First-principles data

According to DFT (r2SCAN), NaBa₄B₃N₆ (Im3̄m) has a Bader partial charge averaged over Na sites of 0.87 e, a Bader partial charge averaged over Ba sites of 1.50 e, a Bader partial charge averaged over B sites of 2.07 e and a Bader partial charge averaged over N sites of -2.18 e.